Calculated properties

InAl$_{2}$ (R-3m, No. 166) by r2SCAN+SOC => ΔH$_{f}$ 0.3 eV atom⁻¹
half-Heusler ZrPdGe by vdW-DF2 => ΔH$_{f}$ -0.6 eV atom⁻¹
PtPdTe4 (P-3m1) by PBEsol => ΔH$_{f}$ -0.4 eV atom⁻¹
Cs2SrCl4 (I4/mmm) by PET-OMat-S (machine-learned potential) => ΔH$_{f}$ -2.4 eV atom⁻¹
Y$_{3}$Sc$_{2}$GaN$_{6}$ (C2/m, No. 12) by r2SCAN+SOC (remark: doubtful: it includes the strain energy of another functional's geometry) => ΔH$_{f}$ -1.6 eV atom⁻¹
Hf$_{2}$MoAl$_{3}$ (R-3m, No. 166) by rMS-RPBEl => ΔH$_{f}$ -0.4 eV atom⁻¹
ZnHg$_{3}$Se$_{2}$STe (Pm, No. 6) by r2SCAN+D4 (remark: doubtful: it includes the strain energy of another functional's geometry) => ΔH$_{f}$ -0.3 eV atom⁻¹
CoIrGe$_{2}$ (Pmn2$_{1}$, No. 31) by PET-OMat-S (machine-learned potential) => ΔH$_{f}$ -0.3 eV atom⁻¹
FrRuCl2F4 (P-1) by HSE06 (remark: not the ground state) => ΔH$_{f}$ -1.8 eV atom⁻¹
La$_{3}$O$_{4}$Cl (P4/mmm, No. 123) by PBEsol => ΔH$_{f}$ -3.3 eV atom⁻¹
GaAl3As2BiSb (Cm) by r2SCAN => ΔH$_{f}$ -0.3 eV atom⁻¹
CdInAsS (R3m) by RPA@r2SCAN => ΔH$_{f}$ -0.6 eV atom⁻¹
ScZrZn$_{2}$ (Amm2, No. 38) by PBEsol => ΔH$_{f}$ -0.3 eV atom⁻¹
Tl4InBr3I2 (C2/m) by r2SCAN+SOC (remark: doubtful: it includes the strain energy of another functional's geometry) => ΔH$_{f}$ -0.9 eV atom⁻¹
MoIr (P4/mmm) by r2SCAN-L => ΔH$_{f}$ -0.3 eV atom⁻¹
La$_{2}$GaFeO$_{6}$ (R-3, No. 148) by r2SCAN+rVV10 (remark: not the ground state) => ΔH$_{f}$ -2.9 eV atom⁻¹